First-principles data

compound & case & functional & remark & distance from B to C (the 3 nearest C) [Å] & stretching force constant between B and C (the 3 nearest C) [eV/Å²] & distance from B to Si (the 3 nearest Si) [Å] & stretching force constant between B and Si (the 3 nearest Si) [eV/Å²] & distance from B to Si (the 4th to 6th nearest Si) [Å] & stretching force constant between B and Si (the 4th to 6th nearest Si) [eV/Å²] \\
\hline
4H-SiC & boron interstitial (B_i), 4H polytype, charge state +1 & HSE06 & from a small supercell, whose images affect the defect strongly & 1.74 & 4.4 & 2.20 & 6.1 & 2.27 & 2.2 \\